DFT results

Crystal & Space group & Case & observed & Theory & Remark & Result \\
\hline
Ca$_2$Ir$_4$InGe$_3$ (calcium iridium indium germanide) & P$\bar{4}$m2 & - & - & MACE-MPA-0 (machine-learned potential) & - & elastic constant C44 29.55 GPa; Poisson's ratio (Hill average) 0.377; longitudinal speed of sound in a polycrystal 3.948 km/s; transverse speed of sound in a polycrystal 1.753 km/s; elastic Debye temperature 220.4 K \\
intermetallic Ti$_5$Mo$_4$Ir & P4/mmm & - & - & PET-OMAD-S (machine-learned potential) & - & elastic constant C44 21.70 GPa; Poisson's ratio (Hill average) 0.414; longitudinal speed of sound in a polycrystal 4.914 km/s; transverse speed of sound in a polycrystal 1.883 km/s; elastic Debye temperature 257.3 K \\
CaMg$_2$Hf$_9$C$_3$ (calcium magnesium hafnium carbide) & P$\bar{3}$m1 & - & - & MACE-MPA-0 (machine-learned potential) & - & elastic constant C44 63.97 GPa; Poisson's ratio (Hill average) 0.291; longitudinal speed of sound in a polycrystal 4.629 km/s; transverse speed of sound in a polycrystal 2.515 km/s; elastic Debye temperature 313.2 K \\
Lu$_3$InN$_2$ (lutetium indium nitride) & P6$_3$/mmc & - & - & PET-OMat-S (machine-learned potential) & - & elastic constant C44 65.16 GPa; Poisson's ratio (Hill average) 0.218; longitudinal speed of sound in a polycrystal 4.401 km/s; transverse speed of sound in a polycrystal 2.642 km/s; elastic Debye temperature 335.5 K \\
La$_3$O$_4$At & P4/mmm & - & - & PET-MAD-S 1.6 (machine-learned potential) & - & elastic constant C44 21.27 GPa; Poisson's ratio (Hill average) 0.248; longitudinal speed of sound in a polycrystal 3.677 km/s; transverse speed of sound in a polycrystal 2.128 km/s; elastic Debye temperature 253.7 K \\
HfMnIrGe & F-43m & - & - & HISS & - & elastic constant C44 138.7 GPa; Poisson's ratio (Hill average) 0.266; longitudinal speed of sound in a polycrystal 5.287 km/s; transverse speed of sound in a polycrystal 2.987 km/s; elastic Debye temperature 405.4 K \\
ordered In$_{0.25}$Ga$_{0.75}$S & R3m & - & - & PET-OMAD-S+D3(BJ) (machine-learned potential) & - & elastic constant C44 12.93 GPa; Poisson's ratio (Hill average) 0.272 \\
MgBi$_2$O$_6$ (magnesium bismuth oxide) & P$\bar{3}$1m & - & - & r2SCAN meta-GGA & - & elastic constant C44 52.20 GPa; Poisson's ratio (Hill average) 0.297; longitudinal speed of sound in a polycrystal 4.821 km/s; transverse speed of sound in a polycrystal 2.591 km/s; elastic Debye temperature 367.5 K \\
Cu3Ag & P63/mmc & - & - & EAM (force field) & - & elastic constant C44 19.92 GPa; Poisson's ratio (Hill average) 0.428; longitudinal speed of sound in a polycrystal 3.823 km/s; transverse speed of sound in a polycrystal 1.357 km/s; elastic Debye temperature 192.4 K \\
HgMg$_2$S$_2$Se & P3m1 & - & - & MACE-MPA-0 (machine-learned potential) & - & elastic constant C44 11.59 GPa; Poisson's ratio (Hill average) 0.367; longitudinal speed of sound in a polycrystal 4.037 km/s; transverse speed of sound in a polycrystal 1.851 km/s; elastic Debye temperature 210.3 K \\
CdLa$_5$S$_8$ (cadmium lanthanum sulfide) & I$\bar{4}$ & - & - & PET-OMat-S (machine-learned potential) & - & elastic constant C44 23.91 GPa; Poisson's ratio (Hill average) 0.319; longitudinal speed of sound in a polycrystal 4.231 km/s; transverse speed of sound in a polycrystal 2.179 km/s; elastic Debye temperature 252.0 K \\
intermetallic Fe$_4$IrPd$_3$ & P4/mmm & - & - & PET-OMat-S (machine-learned potential) & - & elastic constant C44 102.5 GPa; Poisson's ratio (Hill average) 0.267; longitudinal speed of sound in a polycrystal 4.712 km/s; transverse speed of sound in a polycrystal 2.657 km/s; elastic Debye temperature 368.4 K \\
Pt2AgCu4 & R3m & - & - & EAM (force field) & - & elastic constant C44 32.99 GPa; Poisson's ratio (Hill average) 0.371; longitudinal speed of sound in a polycrystal 3.797 km/s; transverse speed of sound in a polycrystal 1.718 km/s; elastic Debye temperature 243.7 K \\
Mg$_3$Hg$_3$Se$_5$Te & P3m1 & at the lattice parameters of Cd$_3$Hg$_3$Se$_5$Te & - & DFT (PBEsol) & - & elastic constant C44 12.59 GPa; Poisson's ratio (Hill average) 0.339; longitudinal speed of sound in a polycrystal 3.251 km/s; transverse speed of sound in a polycrystal 1.603 km/s; elastic Debye temperature 173.3 K \\
Mg$_3$Zn$_3$S$_4$Te$_2$ & P3m1 & - & - & PET-OMat-S (machine-learned potential) & - & elastic constant C44 15.75 GPa; Poisson's ratio (Hill average) 0.318; longitudinal speed of sound in a polycrystal 4.553 km/s; transverse speed of sound in a polycrystal 2.354 km/s; elastic Debye temperature 268.8 K \\
intermetallic Mn$_3$Pt & Pm$\bar{3}$n & - & Mn3Pt (phase not stated): ordered moment = 3 μB (for Mn, 77 K, atomically ordered) & r2SCAN meta-GGA & not the ground state & elastic constant C44 36.96 GPa; largest spin moment on one atom 3.860 μB; Poisson's ratio (Hill average) 0.321; longitudinal speed of sound in a polycrystal 4.399 km/s; transverse speed of sound in a polycrystal 2.258 km/s; elastic Debye temperature 304.1 K \\
PdNi$_2$Si$_4$ (palladium nickel silicide) & R$\bar{3}$m & - & - & MACE-MPA-0 (machine-learned potential) & - & elastic constant C44 73.33 GPa; Poisson's ratio (Hill average) 0.339; longitudinal speed of sound in a polycrystal 6.379 km/s; transverse speed of sound in a polycrystal 3.151 km/s; elastic Debye temperature 438.3 K \\
YTaGe & P4/nmm & - & - & MACE-MPA-0 (machine-learned potential) & - & elastic constant C44 62.97 GPa; Poisson's ratio (Hill average) 0.295 \\
Lu$_2$CN$_2$O$_2$ & P$\bar{3}$m1 & - & - & MACE-MPA-0 (machine-learned potential) & - & elastic constant C44 37.68 GPa; Poisson's ratio (Hill average) 0.350 \\
HfCo$_2$P$_2$ (hafnium cobalt phosphide) & I4/mmm & - & - & MACE-MPA-0 (machine-learned potential) & - & elastic constant C44 74.26 GPa; Poisson's ratio (Hill average) 0.327; longitudinal speed of sound in a polycrystal 5.792 km/s; transverse speed of sound in a polycrystal 2.938 km/s; elastic Debye temperature 422.3 K \\
HfAu5Zn4 & P4/mmm & - & - & MACE-MPA-0 (machine-learned potential) & - & elastic constant C44 47.63 GPa; Poisson's ratio (Hill average) 0.398 \\
Y$_2$Ni$_3$InGe$_4$ (yttrium nickel indium germanide) & P$\bar{4}$m2 & - & - & MACE-MPA-0 (machine-learned potential) & - & elastic constant C44 44.86 GPa; Poisson's ratio (Hill average) 0.319; longitudinal speed of sound in a polycrystal 4.698 km/s; transverse speed of sound in a polycrystal 2.421 km/s; elastic Debye temperature 310.7 K \\
AuGeSb & F$\bar{4}$3m & - & - & r2SCAN meta-GGA & - & elastic constant C44 12.37 GPa; Poisson's ratio (Hill average) 0.410; longitudinal speed of sound in a polycrystal 3.406 km/s; transverse speed of sound in a polycrystal 1.330 km/s; elastic Debye temperature 156.9 K \\
Ag12Al5In & P-62m & - & - & MACE-MPA-0 (machine-learned potential) & - & elastic constant C44 22.62 GPa; Poisson's ratio (Hill average) 0.348; longitudinal speed of sound in a polycrystal 3.886 km/s; transverse speed of sound in a polycrystal 1.875 km/s; elastic Debye temperature 242.3 K \\